First-principles data

compound & space group & case & functional & remark & result \\
\hline
CrTiHfN3 & P3m1 & - & MN15-L & not the ground state & density of states within about 0.4 eV of the Fermi level 0.330 states/eV per atom; spin polarisation near the Fermi level 8.99 %; largest spin moment on one atom 2.981 μB \\
CoNi5 & Cmmm & - & HSEsol & - & calculated band gap 0.00 eV \\
SnGe3Si6 & R3m & As substituting for Si (site 6 of 6), 1 in 42 & BEEF-vdW & doubtful: it includes the strain energy of another functional's geometry & substitution energy 0.65 eV \\
Ca2Ag3AuGe2S8 & P2 & - & sX-LDA & - & calculated band gap 1.44 eV \\